bare Ru(0001), tricarbonyl(trimethylenemethane)ruthenium adsorbed on a full inhibitor layer of isopropanol (bound by iPrOH → C3H7O* + ½ H2; 3.8 per nm²), 1.57 nm² cell by rev-vdW-DF2//r²SCAN+rVV10 (remark: not checked against measurements; it binds more strongly between the inhibitors) => molecular E_ads, negative for exothermic adsorption -0.36 eV
polar Pca2₁ phase of Hf0.5Zr0.5O2 with 3.12 cat.% Mn and compensating vacancies on 1.56% of O sites, stress-free, one quasi-random Zr16Hf15MnO63 cell, lowest unconstrained path found for polarization reversal in 32 formula units by HSE06 on r²SCAN+rVV10 geometries => theoretical electronic band gap (at the transition state) 4.10 eV
SiH4 on Si/Rh(111) at an Si precoverage of 9.9 atoms/nm², 1.01 nm² cell by RPBE//rev-vdW-DF2 (remark: the same calculation in rev-vdW-DF2 missed its lab check on clean surfaces) => adsorption energy E_ads (negative = bound) 0.13 eV
adsorbate-free Mo(110), surface Mo atom (bonded to 10 Mo, and to F of the adsorbate; level with the adsorbate-free surface's top heavy atom; one of 7 alike) beside reacted SF6 (split into S (on Mo) and 6 × F (on Mo)), coverage 0.89 per nm² by r²SCAN+rVV10 (remark: other products may be lower) => lower end of the Mo–Mo bond-length range 2.51 Å, d_max(Mo–Mo) 3.22 Å, length of the Mo-F bond to the adsorbed species 2.11 Å